{"compound": "clean Pt(111) surface", "system": "one impact of a neutral 6.8 eV Xe atom, incident at 45° from the normal, on a line that passes 1.84 Å from Pt at the top and 1.91 Å from Pt at the top, slab at 0 K, at the moment of the greatest force on the projectile", "method": "r²SCAN molecular dynamics", "remark": "one trajectory, not a mean", "net force on the projectile [eV/Å]": 7.3, "separation between the projectile and its nearest Pt neighbour [Å]": 2.29, "projectile depth coordinate measured from the host's highest atom (positive into the solid) [Å]": -1.96, "kinetic energy E_kin of the bombarding particle [eV]": 4.38}
{"compound": "clean W(100) surface", "system": "one impact of a neutral 15 eV He atom, incident along the normal, on a line that passes 0.53 Å from W at the top and 1.73 Å from W 1.5 Å below the top, slab at 0 K, at the moment of the greatest force on the projectile", "method": "r²SCAN molecular dynamics", "remark": "one trajectory, not a mean", "net force on the projectile [eV/Å]": 55.2, "separation between the projectile and its nearest W neighbour [Å]": 1.14, "projectile depth coordinate measured from the host's highest atom (positive into the solid) [Å]": -0.97, "kinetic energy E_kin of the bombarding particle [eV]": 2.90}
{"compound": "bare (-111)-oriented monoclinic HfO2 surface", "system": "one impact of a neutral 50 eV Ar atom, incident along the normal, on a line that passes 0.83 Å from O 1.0 Å below the top and 1.46 Å from Hf 1.5 Å below the top, slab at 0 K, at the moment of the greatest force on the projectile", "method": "r²SCAN molecular dynamics", "remark": "one trajectory, not a mean", "net force on the projectile [eV/Å]": 51.8, "separation between the projectile and its nearest Hf neighbour [Å]": 1.64, "projectile depth coordinate measured from the host's highest atom (positive into the solid) [Å]": 0.69, "kinetic energy E_kin of the bombarding particle [eV]": 11.99}
{"compound": "bare Si(100), with buckled dimers (p(2×2))", "system": "one impact of a neutral 25 eV He atom, incident along the normal, on a line that passes 1.79 Å from Si at the top and 0.84 Å from Si 1.4 Å below the top, slab at 0 K, at the moment of the greatest force on the projectile", "method": "r²SCAN molecular dynamics", "remark": "one trajectory, not a mean", "net force on the projectile [eV/Å]": 35.6, "separation between the projectile and its nearest Si neighbour [Å]": 0.98, "projectile depth coordinate measured from the host's highest atom (positive into the solid) [Å]": 6.20, "kinetic energy E_kin of the bombarding particle [eV]": 2.97}